First-principles data

a-InGaZnO (In:Ga:Zn = 3:1:1), O atom (bonded to 3 In and 1 Ga; 3.99 Å from the defect) at an O vacancy (charge +2; the missing O was bonded to 2 In and 1 Ga; nearest metals Ga at 1.8 Å, In at 2.0 Å, In at 2.5 Å, In at 3.4 Å and Zn at 3.5 Å)
functional: DFT (r2SCAN)
remark: such values missed their lab check; a learned potential made the glass; includes a lasting rearrangement of the glass
C_Q (e²qQ/h) of ¹⁷O: -1.66 MHz
asymmetry parameter of the nuclear quadrupole interaction: 0.44

reaction AlH(EtCp)* → AlH* + (EtCp)* on Al-terminated Ni2Al3(10-11)
functional: harmonic transition-state theory on r²SCAN+rVV10//rev-vdW-DF2
remark: the same calculation in rev-vdW-DF2 missed its lab check on barriers
log10 kf(200 °C) in s⁻¹: 9.3
log10 kf(300 °C) in s⁻¹: 9.8
log10 kf(400 °C) in s⁻¹: 10.2
log10 of the reverse rate constant in s⁻¹ at 300 °C, per site at unit coverages: 3.4

a-In-Ga-O (cation ratio In:Ga = 1:5), In atom (neighbours O at 2.06, 2.08, 2.18, 2.18 and 2.23 Å; nearest metal Ga at 3.12 Å; 1.93 Å from the defect) at an O vacancy (charge +2; the missing O was bonded to 1 In and 2 Ga; nearest metals In at 1.9 Å, Ga at 2.0 Å, Ga at 2.6 Å, Ga at 2.7 Å and In at 3.3 Å)
functional: r²SCAN ΔSCF
remark: not checked against measurements; a learned potential made the glass; includes a lasting rearrangement of the glass; without the cell's charged background, about 0.2 eV higher per unit of positive charge
In 3d core-level binding energy shift relative to the In average in the defect-free film: 0.28 eV

wurtzite GaN (space group P6₃mc, no. 186), Ca–As defect pair (Ca(Ga)–As(N)), charge +2, spin 1/2, about C1 symmetry, nucleus: N with 4 Ga at 1.94 to 1.97 Å, 3.28 Å from the atom with the most spin
functional: r²SCAN on HSE06 geometries
remark: in a test radical the isotropic part was over 25% off the all-electron value
¹⁴N Fermi contact hyperfine constant: 10.7 MHz
¹⁴N anisotropic hyperfine constant b (A∥ = a + 2b): 3.53 MHz

interstitial H atom near the interface of In₀.₅Ga₀.₅P strained in-plane to GaAs(001), 4.2 Å into the GaAs from interface 1, bonded to 1 As + 1 Ga at charge +1, bonded to 1 Ga at charge -1
functional: hybrid DFT (HSE06)
remark: one site in one model; this method missed its lab check
spacing of the (q/q−1) and (q+1/q) charge transition levels, U_eff = ε(q/q−1) − ε(q+1/q), at q = 0: -0.81 eV

CsCl-type NiAl Σ3 (111)[11̄0] symmetric tilt boundary with Co replacing Ni, 7.04 solute atoms per nm²
functional: LDA + Landauer transport
remark: the same calculation in r2SCAN missed its lab check on pure metals' clean boundaries; what a magnetic solute adds depends strongly on the functional; the functionals differ on the solute's moment; may not be converged; its magnetic state is unsure
increase in resistance-area product over the clean boundary: 0.231 fΩ m²
RA product: 0.909 fΩ m²
average reflection probability R: 49.7 %
G/A (Landauer): 0.5463 ×10¹⁵ S/m²

monoclinic (P21/c) Hf0.5Zr0.5O2 with Ga on 3.12% of the cation sites and P on 3.12% of the cation sites, stress-free, one quasi-random Hf15Zr15GaPO64 cell
functional: DFT-LDA
remark: not checked against measurements
calculated electronic band gap (counting any defect levels): 3.65 eV

HfO₄Zr (space group Pc, no. 7), Ta–Ga defect pair (Ta(Hf)–Ga(Hf)), polar orthorhombic phase, Hf and Zr in alternate (001) planes, charge -1, spin 1/2, about C1 symmetry, nucleus: Hf with 7 O at 2.04 to 2.26 Å, 3.77 Å from the atom with the most spin
functional: r²SCAN on HSE06 geometries
local spin population from Voronoi analysis: 0.006 electrons

CaO (space group Fm3̄m, no. 225), (110) cleavage, cut between atomic planes 1.69 Å apart, with Ca and O outermost on both sides
functional: DFT (r2SCAN)
decohesion energy without relaxation at a separation of 1.4 Å beyond the equilibrium interplanar spacing: 2.464 J/m^2
decohesion energy without relaxation at a separation of 1.9 Å beyond the equilibrium interplanar spacing: 3.030 J/m^2
decohesion energy without relaxation at a separation of 2.6 Å beyond the equilibrium interplanar spacing: 3.447 J/m^2
decohesion energy without relaxation at a separation of 3.6 Å beyond the equilibrium interplanar spacing: 3.667 J/m^2
unrelaxed W_sep at large separation: 3.749 J/m^2

S migration along the coincidence-lattice interface of Rh(111) with Si-terminated 3C-SiC(111), matched at 4:3 surface cells, rotated by 30°, SiC strained by 0.7% and 0.7%
functional: DFT (r2SCAN)
remark: this method missed its lab check; an idealized interface
migration energy of the substitutional sulfur–rhodium vacancy complex along [1̄01]: 0.98 eV
migration energy of the substitutional sulfur–rhodium vacancy complex along [12̄1]: 0.98 eV
Em of the S interstitial/interstitialcy along [1̄01]: 1.36 eV
Em of the S interstitial/interstitialcy along [12̄1]: 1.36 eV

a-InGaZnO (In:Ga:Zn = 2:1:3), O atom (bonded to 1 In, 2 Ga and 1 Zn; 3.05 Å from the defect) at interstitial H (charge -1; as a hydroxyl; nearest metals Zn at 2.3 Å, In at 2.5 Å, Zn at 2.6 Å, In at 2.8 Å and In at 2.8 Å)
functional: HSE06 on r²SCAN geometries
remark: such values missed their lab check; a learned potential made the glass; it may ionize in a larger cell; metals trap two of the electrons, and in HSE06 such forms are almost never as stable as charge +1
C_Q (e²qQ/h) of ¹⁷O: 2.06 MHz

V_Si + 4 H near the Si₃N₄/Si(001) interface, 1.2 Å into the Si from interface 1
functional: TASK
remark: one site in one model; shallow levels aren't counted
stable charge state throughout the Si band gap: 0.00 e

WZ Zn₀.₆₇Mg₀.₃₃O(0001) between Ti-terminated TiB₂(0001) plates with no voltage across them, 8 cation planes thick, ordered alloy with zigzag chains of the rarer cation, AlB2-type TiB2 strained to fit the film, single domain, at the interface that the polarization points away from
functional: r²SCAN+rVV10
remark: not checked against measurements; the electrode is strained by up to 7.3%; an interface reacted
d(outermost film cations–first electrode plane): 2.48 angstrom
rumpling of the electrode's first atomic plane: 0.02 angstrom
net charge of the nearer electrode half by Bader partitioning, normalised to interface area: 9.41 e/nm²
average atoms-in-molecules (AIM) charge q(O) of the film's outermost oxygen: -1.44 e
maximum height of the film's O atoms above its outermost cation plane: 1.09 angstrom

RuSi (space group Pm3̄m, no. 221), diffusion of interstitial Co
functional: RPBE on r²SCAN geometries
remark: not checked against measurements
activation energy for migration in three dimensions: 0.25 eV
highest saddle-point energy along the Co diffusion path relative to bulk Co: 5.47 eV

tungsten (110) (clean starting surface, added hydrogen coverage 10.6 nm⁻²), recoil ejection of W from the surface, kick along the outward normal to the W atom, which has 10 W-W and 3 W-H bonds to the surface and lies 1.06 Å below the highest atom, 0.85 nm² cell at 0 K, one trajectory after a recoil of 11.64 eV
functional: r²SCAN molecular dynamics
restoring force F acting on the recoiling W atom at 161.51 fs: 1.11 eV/Å
restoring force F acting on the recoiling W atom at 208.18 fs: 0.56 eV/Å
restoring force F acting on the recoiling W atom at 261.05 fs: 0.24 eV/Å

hydroxylated (111)-oriented slab of bixbyite Y₂O₃ with 3.1 bridged OH groups per nm², Mo atom (in ClMoO2; bonded to 2 O and Cl, and to 2 O of the surface) of reacted MoO2Cl2 (split into ClMoO2 (on O and Y) and Cl (on Y)), coverage 0.52 per nm²
functional: HSE06 ΔSCF on r²SCAN+rVV10 geometries
remark: not checked against measurements; other products may be lower; less sure, as electrons probably drifted into a level that the hole pulls down; less sure for a transition metal in a compound
Mo 3d5/2 core-level shift (CLS) referenced to Mo with 2 O and 2 Cl neighbors in the free MoO₂Cl₂ molecule: -3.42 eV

one rhodium atom incorporated on the ruthenium sublattice of RuAl at 4.2 Å below the Al/Ru-terminated (110) face
functional: BEEF-vdW on rescaled rev-vdW-DF2 geometries
remark: the same calculation in rev-vdW-DF2 missed its lab check on pure metals
E_f(Rh_Ru) with respect to solid Rh and Ru: -0.95 eV

reaction Hf(CH3)(Cp)* → Hf(Cp)* + CH3* on Hf/N-terminated HfN(100)
functional: harmonic transition-state theory on rev-vdW-DF2
remark: this method missed its lab check on barriers
log10 kf(200 °C) in s⁻¹: -1.1
log10 kf(300 °C) in s⁻¹: 1.3
log10 kf(400 °C) in s⁻¹: 3.0
log10 of the reverse rate constant in s⁻¹ at 300 °C, per site at unit coverages: 7.7

monoclinic HfO2 (space group P21/c), S on O's site next to Sn on Hf's site, charge +1, spin 1/2, on the O site with 3 Hf at a mean 2.08 Å, about C1 symmetry, nucleus: Hf with 6 O at 2.03 to 2.23 Å and 1 S at 2.82 Å, 2.82 Å from the atom with the most spin
functional: r²SCAN on HSE06 geometries
remark: this charge is never the stable one
local spin population from Voronoi analysis: 0.031 electrons

isolated Os adatom on Cu(111)
functional: transition-state theory on RPBE with r²SCAN+rVV10's prefactor
remark: the same calculation in r2SCAN+rVV10 missed its lab check on barriers; only a scale, as the barrier is under 3 kT
adatom hop rate per path along the easy diffusion direction at 25 °C: 3.4e+11 s⁻¹
adatom hop rate per path along the easy diffusion direction at 100 °C: 4.5e+11 s⁻¹
adatom hop rate per path along the easy diffusion direction at 250 °C: 6.3e+11 s⁻¹
adatom hop rate per path along the easy diffusion direction at 400 °C: 7.6e+11 s⁻¹

As₂Se₃ glass, one He atom, at one cell's lowest site, centred 3.27 Å from the nearest atom of the undisturbed glass, closest contact He to Se 3.38 Å, at rest
functional: r²SCAN+rVV10
remark: a learned potential made the glass
q_Bader(He): -0.02 e
displacement of the most displaced atom of the amorphous host: 0.13 angstrom
strain energy stored in the glass: 0.00 eV

AlH₃(N(CH₃)₃)* dissociation to AlH₃* and N(CH₃)₃* on a molybdenum (110) surface precovered with 5.3 I nm⁻², 1.12 nm² cell
functional: rev-vdW-DF2
remark: this method missed its lab check on clean surfaces' barriers; it may split as it lands; the layer rearranges into a higher form than its reference, and a lower one may exist; no saddle, and the path may rise further
forward barrier on the proposed reaction coordinate, measured from the adsorbed reactant: 1.58 eV

atomic I adsorbed on Si-terminated tetragonal MoSi2(112) precovered with 6.5 I per nm², 1.24 nm² cell
functional: rev-vdW-DF2
remark: the surface itself rearranges; the layer rearranges into a higher form than its reference, and a lower one may exist; the layer has a lower arrangement that the search missed
nearest-neighbour I_ads–Si_surf distance: 2.56 angstrom
nearest-neighbour I_ads–Mo_surf distance: 2.93 angstrom

Si(100)-(2×1) with the dangling bond of each dimer atom saturated by H, band of the antisymmetric Mo-Cl stretch of Cl bonded to Mo (mixed with the motion of the slab's own bonds; 2 modes per cell) at the reacting site after the step Si-H* + MoOCl4 → Si-MoOCl3* + HCl, 1.2 nm² cell
functional: DFT (PBEsol)
remark: the product may have lower forms
bond length averaged over the stretching bonds: 2.291 angstrom